DFT results

## SiO2(101)-supported Ta_3 (α-cristobalite phase, 2.4 –OSiMe3 and 2.4 –OH per nm² of surface), lowest form found, unreacted with the surface
r2SCAN+rVV10 results
remark: this method missed its lab check; an atom lies within the surface; may include a change of the surface itself; rests on an intact structure that is metastable against reacting with the surface
detachment energy of one atom to an isolated adatom: 4.73 eV

## Mg_5 cluster on the clean GaAs(110) surface, lowest form found, unreacted with the surface
rev-vdW-DF2 results
remark: the same calculation in r2SCAN+rVV10 missed its lab check; a larger cell may hold a lower, longer shape; a cluster changed between flat and heaped in this method; the flat form isn't level
detachment energy of one atom to an isolated adatom: 0.42 eV

## 4-atom Rh cluster on θ-TaN(0001) with a full layer of NH in the sites of the next N, lowest form found, unreacted with the surface
PBEsol results
remark: the same calculation in r2SCAN+rVV10 missed its lab check; includes a change of depth between the clusters; the intact adatom is only metastable; rests on an intact structure that is metastable against reacting with the surface; an idealized termination
detachment energy of one atom to an isolated adatom: -0.91 eV

## Nb_3/β-Si3N4(10-10), NH2 density 4.5 nm⁻², NH density 4.5 nm⁻², lowest form found, unreacted with the surface
rev-vdW-DF2 results
remark: the same calculation in r2SCAN+rVV10 missed its lab check; may include a change of the surface itself; rests on an intact structure that is metastable against reacting with the surface; the flat form isn't level
detachment energy of one atom to an isolated adatom: 3.73 eV

## Rh 5-atom cluster supported on TiN(111) with a complete NH layer occupying the next layer of N sites, lowest form found, unreacted with the surface
PBEsol results
remark: the same calculation in r2SCAN+rVV10 missed its lab check; a much lower form counts as reacted only by a slightly stretched bond; rests on an intact structure that is metastable against reacting with the surface; an idealized termination
detachment energy of one atom to an isolated adatom: 1.09 eV